Computed values

crystal & space group & case & method & remark & result \\
\hline
F-terminated α-Al$_{2}$O$_{3}$(0001) (10.2 F/nm²) & - & ligand transfer F* + HCOOH → HCOO* + HF, which hands HCOO to a top Al atom (originally bonded to 2 O and 2 F), cell area 1.37 nm² & HSE06-D3(BJ)//r2SCAN+rVV10 & not checked against measurements; the starting site has a lower form & adsorption energy before reaction (negative if bound) -1.62 eV; reaction energy (from the separated reactants to the separated products) -0.35 eV; reaction energy (from the separated reactants to the adsorbed products, before desorption) -1.18 eV; desorption energy of the gaseous product 0.83 eV \\
vapor-phase ligand metathesis of MoOF$_{4}$ with BCl$_{3}$ giving MoOClF$_{3}$ and BCl$_{2}$F & - & - & PW6B95-D3(BJ)//ωB97X-D3(BJ) & not checked against measurements & transition-state enthalpy at 298 K (relative to the separated reactants, singlet path, step 2 of 2) 8.0 kJ/mol \\
Ge at the fcc Rh Σ9 (221)[1$\bar{1}$0] symmetric tilt GB & - & A = 0.87 nm² per solute & PBEsol & only its sign in r2SCAN was checked against measurements & Rice-Wang change in the work of separation per solute atom (negative if embrittling) (solute at its most stable site on either fracture surface) -1.03 eV \\
amorphous gallium zinc oxide with an atomic Ga:Zn ratio of 5:1 & - & O atom (neighbours Ga at 1.84 Å (which has 4 O), Ga at 1.88 Å (5 O), Ga at 1.94 Å (4 O)), non-defective cell, melt-quench realization 1, spectrum broadened by 1 eV, photon energies calibrated using the experimental ZnO peak & r2SCAN with a full core hole & such values missed their lab check; a learned potential made the glass & onset of the O K-edge absorption (where the cross-section reaches 0.25 Mb) 533.02 eV; centroid of the O K-edge absorption (over 528 to 548 eV) 538.90 eV; peak energy of the O K-edge absorption (1st of 3 peaks) 534.6 eV; peak energy of the O K-edge absorption (2nd of 3 peaks) 536.4 eV; peak energy of the O K-edge absorption (3rd of 3 peaks) 539.3 eV \\
beta-Si$_{3}$N$_{4}$ & - & $\mathrm{B_{Si}}$–$\mathrm{C_{Si}}$ pair, total magnetization (μB): 1 for q = 0, 0 for q = -1, metastable minimum for q = -1 & HISS + one-dimensional multiphonon theory with HSE06 coupling & the pair isn't bound at some charges; from an extrapolated curve; such values missed their lab check badly, and real capture can be far faster & direct multiphonon capture cross-section at 300 K (hole capture at charge -1) 7e-16 cm² \\
an N vacancy near the interface of Al2SiO5 on GaN(0001) & - & 6.2 Å into the GaN from interface 2, the N face, (000-1), of GaN against Al2SiO5, at a site bonded to 4 Ga & HSE06 & one site in one model; this method missed its lab check & vertical level above valence band of GaN (charge +1 to 0) 3.73 eV; relaxation energy after the vertical transition (charge +1 to 0) 0.75 eV; vertical level above valence band of GaN (charge 0 to +1) 2.13 eV; relaxation energy after the vertical transition (charge 0 to +1) 0.85 eV; mass-weighted displacement ΔQ between the charge states (+1/0) 3.4 amu^½ Å \\
otherwise H-covered Si(110) & - & gain peak (mostly the Si-H stretch of SiH bonded to Ge and two Si) in the infrared difference spectrum (after less before, reacting groups only, field normal to the surface, 20 cm-1 line width) of the step BH3(g) → BH2* + H* (at two bonded surface atoms (bare Ge and bare Ge)), 1.3 nm² cell & r2SCAN+rVV10 & not checked against measurements; the product may have lower forms & infrared intensity gained (per cell, as that of one line of the same height) 7.6 km/mol \\
decomposition of surface-bound HCOOH to surface-bound COOH and H on Mo(321) with 10.8 coadsorbed F atoms per nm² & - & A = 1.11 nm² & harmonic transition-state theory on r2SCAN+rVV10//rev-vdW-DF2 & the same calculation in rev-vdW-DF2 missed its lab check on clean surfaces' barriers; any barrier to entering the layer is left out & log10 of the reaction probability per collision from the gas (300 °C, if the layer doesn't block it) -2.5 \\
bare Ag(111) & - & O atom (in OH; bonded to H, and to 3 Ag of the surface) of the adsorbed product of the step H2O → OH* + H* (H2O dissociates at a bond to H), coverage 0.87 per nm² & r2SCAN+rVV10 & the product may have lower forms & bond length O-H 0.96 Å; shortest bond length O-Ag (to the surface) 2.26 Å; longest bond length O-Ag (to the surface) 2.27 Å; height above the adsorbate-free surface's top heavy atom 1.4 Å \\
gaseous Mn(SiH3)(CO)4⁻ & - & doublet, anion of: tetracarbonyl(silyl)manganese & ωB97X-D3(BJ) & - & Mn-Si distance 2.342 Å; shortest Mn-C distance (center to ligand) 1.782 Å; longest Mn-C distance (center to ligand) 1.814 Å; smallest C-Mn-C angle 97 degrees; largest C-Mn-C angle 154 degrees; smallest C-Mn-Si angle 82 degrees \\
ZrSi$_{2}$ & Cmcm, no. 63 & freestanding (001) thin film (t = 0.73 nm), 4-atomic-layer-thick film & RPBE on rescaled r2SCAN geometries & - & density of states at the Fermi level 0.413 states/(eV atom) \\
N(CH$_{3}$)$_{2}$ on Al-terminated Al$_{3}$Ta(110) with 17.2 preadsorbed Al atoms per nm² & - & A = 1.4 nm² & r2SCAN+rVV10//rev-vdW-DF2 & the same calculation in rev-vdW-DF2 missed its lab check on clean surfaces & formation energy (against CH4(g), NH3(g) and H2(g)) 0.76 eV; change in adsorption energy from the clean surface (positive if weaker) -0.07 eV \\
free-standing (101) slab of tetragonal (P42/nmc) Hf$_{0.5}$Zr$_{0.5}$O$_{2}$ with 6 cation layers & - & 3.6 × 3.6 × 5.2 Å cell for indexing, Hf and Zr alternating by plane, bare, 1 Mg replacing Hf and 1 V_O per 45 Å² cell, dopants in the middle layers of the film & r2SCAN+rVV10 & not checked against measurements; includes the doped film's leaving its phase & solution energy (taking up rock-salt MgO and giving off monoclinic HfO2) 0.355 eV per Mg; magnitude of the change on doping in the vacuum-level step 0.10 eV \\
InN(0001)-(2×2)-In_ad, clean surface & - & reaction PH3(g) → PH2* + H* (dissociative adsorption; PH2 goes to the In rest atom and H to the In adatom) at an adatom and the nearest rest atom (bare In and bare In), surface supercell of 1.30 nm² & transition-state theory on RPBE//r2SCAN+rVV10 & r2SCAN+rVV10 missed its lab check on barriers; its electronic state is in doubt; the surface has already gained unpaired spins & log10 of the rate constant of crossing the barrier in s⁻¹ (from the adsorbed state, 400 °C) 8.2 \\
interstitial O$_{2}$ in amorphous In-Zn-O (In:Zn = 1:1) & - & at a site beside a void where it rests at charge 0 as a triplet O2 molecule, with O bonded to Zn at 2.30 Å, In at 2.46 Å, and O bonded to Zn at 2.47 Å, Fermi level at the conduction band minimum, against O2 gas & DD-PBE0 & a learned potential made the glass; not checked against measurements, and a related check on crystals missed; without dispersion; one site in one model; includes a lasting rearrangement of the glass & formation energy (charge -2) -0.08 eV \\
Os monomer on Cu(110) & - & - & r2SCAN+rVV10 & this method missed its lab check on barriers; the adatom is metastable, as it's lower once it enters or rearranges the surface & barrier for exchange with a surface atom 0.314 eV \\
ruthenium (0001) bearing a complete H adlayer in the fcc positions & - & C atom (in C16H40N4Ta, which has no bond to the surface; bonded to 3 H and C; one of 9 alike) of reacted Ta(NtBu)(NEt2)3 (turned into C16H40N4Ta (with H from the slab, with no bond to the surface)), at a coverage of 0.63/nm² & PBEsol ΔSCF on r2SCAN+rVV10 geometries & not checked against measurements; other products may be lower; the hole is probably overscreened in this small cell & core-level C 1s binding-energy shift (relative to C bonded to 3 H and C in gaseous Ta(NtBu)(NEt2)3, a mean over 9 such atoms, after adding the adsorbate-free surface's work function) 0.45 eV \\
(110)-oriented tungsten with 10.6 × 10¹⁴ oxygen atoms/cm² added to its bare surface & - & recoil ejection of W from the surface, kick along the outward normal to W, 10 W-W and 3 W-O bonds to the surface, 1.16 Å below the highest atom, 0.85 nm² cell at 0 K & r2SCAN+rVV10 on r2SCAN geometries & the same calculation in r2SCAN missed its lab check on differences between elements' cohesive energies; the free atom's calculated spin isn't the real one's & frozen-atom removal energy (to take neutral W far away with every atom frozen) 13.04 eV \\
monoclinic Ga$_{2}$O$_{3}$ & - & $\mathrm{Cl_{O}}$–$\mathrm{Li_{Ga}}$ pair, charge 0, spin 1/2, on the Ga site with 4 O at a mean 1.84 Å and the O site with 3 Ga at a mean 1.91 Å, about C1 symmetry, nucleus: Li with 3 O at 1.78 to 1.88 Å and 1 Cl at 2.27 Å, part of the defect, 1.88 Å from the atom with the most spin & DD-PBE0 on HSE06 geometries & the sign means little, as η is near 1 & quadrupole coupling eQVzz/h of ⁷Li -0.31 MHz \\
single Mo adatom on the Al(111) surface whose outermost layer is one-quarter Mn & - & - & transition-state theory on RPBE & not checked against measurements; the search for paths was incomplete; a lower route may have been missed; the adatom is metastable, as it's lower once it enters or rearranges the surface; the adatom is partly embedded, or the surface buckles under it; the added element's arrangement is assumed; the prefactor is assumed, and may be tenfold off & rate per path of hopping in the easiest direction (25 °C) 1.3e-23 s⁻¹; rate per path of hopping in the easiest direction (100 °C) 2.4e-16 s⁻¹; rate per path of hopping in the easiest direction (250 °C) 5e-08 s⁻¹; rate per path of hopping in the easiest direction (400 °C) 0.0022 s⁻¹ \\
c-In$_{2}$O$_{3}$ & - & $\mathrm{P_{i}}$, q = +5, no scattering by free electrons or holes & HSE06 (partly with r2SCAN force constants) + T-matrix and Boltzmann transport & the same calculation in r2SCAN missed its lab check on dopants that give free carriers; the defect's scattering is probably a little low; rough, as an atom is too loosely held to be harmonic & threshold defect concentration (lowering the lattice thermal conductivity at 300 K by 10%) 3.5e+18 cm⁻³; threshold defect concentration (lowering the lattice thermal conductivity at 300 K by 50%) 5.8e+19 cm⁻³ \\
fully strained Si$_{0.5}$Ge$_{0.5}$ epilayer on (001)-oriented silicon & - & Ge atom (bonded to 4 Si at 2.40 to 2.60 Å; 2.2 Å from the defect's centre; 0.9 Å into the Si0.5Ge0.5 from the interface) at a Si vacancy (charge -2; 2.1 Å into the Si0.5Ge0.5 from the interface) in a stack & HSE06 ΔSCF & atoms' shifts narrowly missed their lab check; one small model of the interface & core-level Ge 2p binding-energy shift (relative to the mean line inside the Si0.5Ge0.5 without the defect) -0.83 eV \\
aqueous-phase Ti–O bond breaking by the HF$_{2}$⁻ anion in titanium silicate modeled by the Ti(OH)$_{3}$-OSi(OH)$_{3}$ cluster & - & 3 additional explicit waters, etchant concentration 1 mol/L, via initial coordination of the entering group to the metal & ωB97M-V/C-PCM//B3LYP-D4 & this method missed its lab check; the metal has fewer neighbors than in many solids, so may react far more easily than its film; the metal may hold too few waters; ωB97M-V's barriers on metals are below measured ones; forms with a further bridge, which can be much lower, were left out & Gibbs energy barrier at 25 °C (largest rise from the reactants or any minimum reached first) 37.3 kJ/mol; log10 of the Eyring rate per bond in s⁻¹ (25 °C, 1 mol/L of etchant) 6.3 \\
WSi$_{2}$ & I4/mmm, no. 139 & chlorine trapped by the silicon vacancy, Cl adjacent to 5 W and 5 Si, including the cost of creating the Si vacancy, relative to gas-phase Cl$_{2}$ and pure silicon & r2SCAN+rVV10 on rescaled r2SCAN geometries & not checked against measurements; vacancy energies converge slowly with the cell's size in this crystal & solution energy (without zero-point energy) 4.00 eV; solution energy (with zero-point energy from r2SCAN) 4.04 eV \\